Computed values

formula  system  functional  remark  E_vac − E_CBM [eV]
CaSn3O4  free-standing 2D crystal, strained +1% along both in-plane axes  HSE06@PBE  doubtful  3.00
Bi2SeTe2  free-standing 2D crystal, in-plane uniaxial ε = +2%, ⊥ shortest lattice translation, other dimensions kept constant  PBEsol  doubtful  5.13
ordered Sn0.5Ge0.5Se2  free-standing 2D crystal  LDA  -  5.91
MgI2  free-standing 2D crystal  PBE  -  2.61
PbF4  sheet  PBE0  -  7.29
MoSe2  sheet  PBE  -  3.87
GeInSbTe4  free-standing 2D crystal  LDA  doubtful  5.09
W3Se5S  free-standing 2D crystal  PBE  doubtful  3.49
ZrSnN2Cl2  free-standing 2D crystal, strained +2% along both in-plane axes  HSE06@PBE  -  5.26
PbSnI6  free-standing 2D crystal, strained +1.2% along both in-plane axes  PBEsol  -  5.26
SnSSe  free-standing 2D crystal, strained -0.8% along both in-plane axes  PBEsol  doubtful  5.35
ZrPtSe2Te2  sheet  HSE06  doubtful  4.41
Sn2GeS6  free-standing 2D crystal  PBE  -  5.40
BiSbSe3  free-standing 2D crystal  PBE  doubtful  5.03
AlSe  free-standing 2D crystal, uniaxial ε = -0.75% along the shortest lattice translation  HSE06@PBE  -  3.19
Zr3S2Se4  sheet, on the lattice of Sn3S2Se4  PBEsol  doubtful  5.13